First-principles data

Q: What does r2SCAN+rVV10 give for the removal of one surface atom as H2O(g) on HBr-modified α-Al2O3(1-102) (8.2 molecules/nm² adsorbed on the bare surface) (1.22 nm² cell) (remark: not checked against measurements; a rebuilt layer, which a real surface needn't reach; an upper bound)?
A: The removal energy at the easiest site found, with any ligands taken from the surface is 2.17 eV.

Task: estimate the optB88-vdW//rev-vdW-DF2 result for atomic Mo on Si-terminated Mo3Si(110) with 17.7 Si per nm² preadsorbed (1.35 nm² cell) (remark: the same calculation in rev-vdW-DF2 missed its lab check on clean surfaces; the surface itself rearranges; an adsorbed state may be short-lived; the search may have missed a lower arrangement of the layer).
Answer: E_form relative to bulk Mo 0.59 eV and adsorption energy penalty vs. the clean surface (positive = weaker binding) -0.60 eV

Q: What does ωB97M-V/SMD//B3LYP-D4 give for the transition state in the aqueous cleavage of the Ge-H bond of Ge(GeH3)3-H (a cluster model of germanium) by water (helped by NH3) (3 further explicit waters, etchant at 1 mol/L, direct path with no adduct; at this point: Ge-O forms, Ge-H breaks and H transfer)?
A: The Ge-H WBO (bond to leaving group) is 0.29, the partial charge on the central Ge from IAO population analysis is 0.32 e, the leaving H atom charge (IAO) is -0.29 e and the Wiberg bond order of the Ge–O bond being formed is 0.47.

Task: estimate the r2SCAN ΔSCF on r2SCAN+rVV10 geometries result for a C atom (in C8H25HfN4; bonded to 3 H and N; one of 8 alike) of reacted Hf(NMe2)4 (turned into C8H25HfN4 (with H from the slab, on In and O)) on hydroxylated (111) surface of bixbyite-type In2O3 with a bridging OH coverage of 3.4 nm⁻² (coverage 0.56 per nm²) (remark: its lab check passed, but had no case like this; other products may be lower).
Answer: binding energy Eb of the carbon 1s level with respect to the vacuum level of the surface without adsorbates (calibrated to one measured line) 289.81 eV